molybdenum trioxide-II, uniaxial strain ε = -1.5% along [100]
functional: rev-vdW-DF2
strain energy: 1.568 meV atom⁻¹
stress along the uniaxial loading direction (positive for tension): -2.505 GPa

CoAl<sub>2</sub>SeO<sub>8</sub> in No. 65
functional: LAK
highest spin magnetic moment among all atomic sites: 0.741 μ_B

In<sub>2</sub>Ga<sub>2</sub>GeO<sub>8</sub> in No. 12, biaxial ε<sub>∥</sub> = -3%, (001) plane
functional: r2SCAN
mean atomic volume: 12.1 Å^3/atom

RbBaAs in No. 189
functional: PBEsol
theoretical lowest direct bandgap: 0.245 eV